Simulation summary

[r2SCAN, for the best-conducting or the mean polarisation] orthorhombic CaIn2Pd (space group #63): lowest plasmon energy (best-conducting or mean polarization) = 11.78 eV
[isotropic Eliashberg theory in r2SCAN] CuBe3 (space group I4/mmm): isotropic Eliashberg Tc (r2SCAN) = 0.3 K